Simulation summary

C17H19ClO [P-1] by r2SCAN+rVV10 => ΔE(VB1–VB2) 0.00 eV